First-principles data

## Ba3ZnSb2O9 in P63/mmc
r2SCAN results
vibrational free energy F_vib at T = 50 K: 55 meV atom⁻¹
vibrational free energy F_vib at T = 100 K: 52 meV atom⁻¹
vibrational free energy F_vib at T = 200 K: 39 meV atom⁻¹
vibrational free energy F_vib at T = 298 K: 17 meV atom⁻¹
vibrational free energy F_vib at T = 600 K: -88 meV atom⁻¹
vibrational free energy F_vib at T = 1000 K: -284 meV atom⁻¹

## Li3Ba2TaN4 in No. 15
r2SCAN results
vibrational free energy F_vib at T = 50 K: 59 meV atom⁻¹
vibrational free energy F_vib at T = 100 K: 57 meV atom⁻¹
vibrational free energy F_vib at T = 200 K: 44 meV atom⁻¹
vibrational free energy F_vib at T = 298 K: 23 meV atom⁻¹
vibrational free energy F_vib at T = 600 K: -78 meV atom⁻¹
vibrational free energy F_vib at T = 1000 K: -268 meV atom⁻¹

## CaFe2O4 in No. 63
r²SCAN+U results
vibrational free energy F_vib at T = 50 K: 63 meV atom⁻¹
vibrational free energy F_vib at T = 100 K: 62 meV atom⁻¹
vibrational free energy F_vib at T = 200 K: 54 meV atom⁻¹
vibrational free energy F_vib at T = 298 K: 39 meV atom⁻¹
vibrational free energy F_vib at T = 600 K: -45 meV atom⁻¹
vibrational free energy F_vib at T = 1000 K: -212 meV atom⁻¹

## Fe8Co in I4/mmm
r2SCAN results
vibrational free energy F_vib at T = 50 K: 41 meV atom⁻¹
vibrational free energy F_vib at T = 100 K: 40 meV atom⁻¹
vibrational free energy F_vib at T = 200 K: 28 meV atom⁻¹
vibrational free energy F_vib at T = 298 K: 6 meV atom⁻¹
vibrational free energy F_vib at T = 600 K: -103 meV atom⁻¹
vibrational free energy F_vib at T = 1000 K: -305 meV atom⁻¹

## zinc-blende GaAs in F-43m
r2SCAN results
vibrational free energy F_vib at T = 50 K: 33 meV atom⁻¹
vibrational free energy F_vib at T = 100 K: 30 meV atom⁻¹
vibrational free energy F_vib at T = 200 K: 12 meV atom⁻¹
vibrational free energy F_vib at T = 298 K: -17 meV atom⁻¹
vibrational free energy F_vib at T = 600 K: -146 meV atom⁻¹
vibrational free energy F_vib at T = 1000 K: -378 meV atom⁻¹

## Nd4S3Br6 in No. 15
r²SCAN+rVV10 results
vibrational free energy F_vib at T = 50 K: 24 meV atom⁻¹
vibrational free energy F_vib at T = 100 K: 18 meV atom⁻¹
vibrational free energy F_vib at T = 200 K: -7 meV atom⁻¹
vibrational free energy F_vib at T = 298 K: -43 meV atom⁻¹
vibrational free energy F_vib at T = 600 K: -199 meV atom⁻¹
vibrational free energy F_vib at T = 1000 K: -464 meV atom⁻¹

## ScMn6Ge6 in No. 191
r2SCAN results
vibrational free energy F_vib at T = 50 K: 37 meV atom⁻¹
vibrational free energy F_vib at T = 100 K: 35 meV atom⁻¹
vibrational free energy F_vib at T = 200 K: 21 meV atom⁻¹
vibrational free energy F_vib at T = 298 K: -4 meV atom⁻¹
vibrational free energy F_vib at T = 600 K: -121 meV atom⁻¹
vibrational free energy F_vib at T = 1000 K: -336 meV atom⁻¹

## Mn2ScInO6 in No. 146
r²SCAN+U results
vibrational free energy F_vib at T = 50 K: 65 meV atom⁻¹
vibrational free energy F_vib at T = 100 K: 64 meV atom⁻¹
vibrational free energy F_vib at T = 200 K: 56 meV atom⁻¹
vibrational free energy F_vib at T = 298 K: 41 meV atom⁻¹
vibrational free energy F_vib at T = 600 K: -41 meV atom⁻¹
vibrational free energy F_vib at T = 1000 K: -206 meV atom⁻¹

## AgZnPS4 in No. 82
r2SCAN results
vibrational free energy F_vib at T = 50 K: 43 meV atom⁻¹
vibrational free energy F_vib at T = 100 K: 39 meV atom⁻¹
vibrational free energy F_vib at T = 200 K: 21 meV atom⁻¹
vibrational free energy F_vib at T = 298 K: -6 meV atom⁻¹
vibrational free energy F_vib at T = 600 K: -129 meV atom⁻¹
vibrational free energy F_vib at T = 1000 K: -351 meV atom⁻¹

## chalcopyrite ZnGeAs2 in No. 122
r2SCAN results
vibrational free energy F_vib at T = 50 K: 32 meV atom⁻¹
vibrational free energy F_vib at T = 100 K: 28 meV atom⁻¹
vibrational free energy F_vib at T = 200 K: 10 meV atom⁻¹
vibrational free energy F_vib at T = 298 K: -19 meV atom⁻¹
vibrational free energy F_vib at T = 600 K: -152 meV atom⁻¹
vibrational free energy F_vib at T = 1000 K: -387 meV atom⁻¹

## Sr2VS4 in Pnn2
r²SCAN+rVV10 results
vibrational free energy F_vib at T = 50 K: 35 meV atom⁻¹
vibrational free energy F_vib at T = 100 K: 31 meV atom⁻¹
vibrational free energy F_vib at T = 200 K: 12 meV atom⁻¹
vibrational free energy F_vib at T = 298 K: -18 meV atom⁻¹
vibrational free energy F_vib at T = 600 K: -150 meV atom⁻¹
vibrational free energy F_vib at T = 1000 K: -383 meV atom⁻¹

## NiGaCr4S8 in No. 216
r2SCAN results
vibrational free energy F_vib at T = 50 K: 47 meV atom⁻¹
vibrational free energy F_vib at T = 100 K: 45 meV atom⁻¹
vibrational free energy F_vib at T = 200 K: 34 meV atom⁻¹
vibrational free energy F_vib at T = 298 K: 14 meV atom⁻¹
vibrational free energy F_vib at T = 600 K: -88 meV atom⁻¹
vibrational free energy F_vib at T = 1000 K: -282 meV atom⁻¹

## KLiZnO2 in C2/m
r2SCAN results
vibrational free energy F_vib at T = 50 K: 57 meV atom⁻¹
vibrational free energy F_vib at T = 100 K: 55 meV atom⁻¹
vibrational free energy F_vib at T = 200 K: 44 meV atom⁻¹
vibrational free energy F_vib at T = 298 K: 25 meV atom⁻¹
vibrational free energy F_vib at T = 600 K: -72 meV atom⁻¹
vibrational free energy F_vib at T = 1000 K: -256 meV atom⁻¹

## PtAlO4 in No. 109
r2SCAN results
vibrational free energy F_vib at T = 50 K: 84 meV atom⁻¹
vibrational free energy F_vib at T = 100 K: 83 meV atom⁻¹
vibrational free energy F_vib at T = 200 K: 78 meV atom⁻¹
vibrational free energy F_vib at T = 298 K: 67 meV atom⁻¹
vibrational free energy F_vib at T = 600 K: 0.0 meV atom⁻¹
vibrational free energy F_vib at T = 1000 K: -141 meV atom⁻¹

## Ba2RhTaO6 in No. 194
r2SCAN results
vibrational free energy F_vib at T = 50 K: 59 meV atom⁻¹
vibrational free energy F_vib at T = 100 K: 57 meV atom⁻¹
vibrational free energy F_vib at T = 200 K: 45 meV atom⁻¹
vibrational free energy F_vib at T = 298 K: 25 meV atom⁻¹
vibrational free energy F_vib at T = 600 K: -73 meV atom⁻¹
vibrational free energy F_vib at T = 1000 K: -260 meV atom⁻¹

## AuAl in Pnma
r2SCAN results
vibrational free energy F_vib at T = 50 K: 29 meV atom⁻¹
vibrational free energy F_vib at T = 100 K: 24 meV atom⁻¹
vibrational free energy F_vib at T = 200 K: 1 meV atom⁻¹
vibrational free energy F_vib at T = 298 K: -32 meV atom⁻¹
vibrational free energy F_vib at T = 600 K: -177 meV atom⁻¹
vibrational free energy F_vib at T = 1000 K: -429 meV atom⁻¹

## CrV2MoO6 in No. 146
r²SCAN+U results
vibrational free energy F_vib at T = 50 K: 72 meV atom⁻¹
vibrational free energy F_vib at T = 100 K: 71 meV atom⁻¹
vibrational free energy F_vib at T = 200 K: 65 meV atom⁻¹
vibrational free energy F_vib at T = 298 K: 52 meV atom⁻¹
vibrational free energy F_vib at T = 600 K: -22 meV atom⁻¹
vibrational free energy F_vib at T = 1000 K: -175 meV atom⁻¹

## In2Ga3As3S3 in No. 25
r²SCAN+rVV10 results
vibrational free energy F_vib at T = 50 K: 34 meV atom⁻¹
vibrational free energy F_vib at T = 100 K: 30 meV atom⁻¹
vibrational free energy F_vib at T = 200 K: 10 meV atom⁻¹
vibrational free energy F_vib at T = 298 K: -19 meV atom⁻¹
vibrational free energy F_vib at T = 600 K: -152 meV atom⁻¹
vibrational free energy F_vib at T = 1000 K: -388 meV atom⁻¹

## ordered Mg0.5Zn0.5Se in No. 33
r²SCAN+rVV10 results
vibrational free energy F_vib at T = 50 K: 31 meV atom⁻¹
vibrational free energy F_vib at T = 100 K: 27 meV atom⁻¹
vibrational free energy F_vib at T = 200 K: 7 meV atom⁻¹
vibrational free energy F_vib at T = 298 K: -23 meV atom⁻¹
vibrational free energy F_vib at T = 600 K: -160 meV atom⁻¹
vibrational free energy F_vib at T = 1000 K: -400 meV atom⁻¹

## SrCu2GeSe4 in No. 40
r2SCAN results
vibrational free energy F_vib at T = 50 K: 25 meV atom⁻¹
vibrational free energy F_vib at T = 100 K: 19 meV atom⁻¹
vibrational free energy F_vib at T = 200 K: -5 meV atom⁻¹
vibrational free energy F_vib at T = 298 K: -40 meV atom⁻¹
vibrational free energy F_vib at T = 600 K: -191 meV atom⁻¹
vibrational free energy F_vib at T = 1000 K: -452 meV atom⁻¹

## MnInMoF6 in No. 163
r²SCAN+U results
vibrational free energy F_vib at T = 50 K: 41 meV atom⁻¹
vibrational free energy F_vib at T = 100 K: 37 meV atom⁻¹
vibrational free energy F_vib at T = 200 K: 18 meV atom⁻¹
vibrational free energy F_vib at T = 298 K: -10 meV atom⁻¹
vibrational free energy F_vib at T = 600 K: -136 meV atom⁻¹
vibrational free energy F_vib at T = 1000 K: -361 meV atom⁻¹

## orthorhombic CoSe2 in No. 58
r2SCAN results
vibrational free energy F_vib at T = 50 K: 33 meV atom⁻¹
vibrational free energy F_vib at T = 100 K: 30 meV atom⁻¹
vibrational free energy F_vib at T = 200 K: 13 meV atom⁻¹
vibrational free energy F_vib at T = 298 K: -14 meV atom⁻¹
vibrational free energy F_vib at T = 600 K: -140 meV atom⁻¹
vibrational free energy F_vib at T = 1000 K: -367 meV atom⁻¹

## BaY2MnS5 in No. 140
r2SCAN results
vibrational free energy F_vib at T = 50 K: 32 meV atom⁻¹
vibrational free energy F_vib at T = 100 K: 28 meV atom⁻¹
vibrational free energy F_vib at T = 200 K: 8 meV atom⁻¹
vibrational free energy F_vib at T = 298 K: -22 meV atom⁻¹
vibrational free energy F_vib at T = 600 K: -157 meV atom⁻¹
vibrational free energy F_vib at T = 1000 K: -395 meV atom⁻¹

## Ag2MgSiS4 in No. 82
r2SCAN results
vibrational free energy F_vib at T = 50 K: 41 meV atom⁻¹
vibrational free energy F_vib at T = 100 K: 36 meV atom⁻¹
vibrational free energy F_vib at T = 200 K: 17 meV atom⁻¹
vibrational free energy F_vib at T = 298 K: -12 meV atom⁻¹
vibrational free energy F_vib at T = 600 K: -140 meV atom⁻¹
vibrational free energy F_vib at T = 1000 K: -369 meV atom⁻¹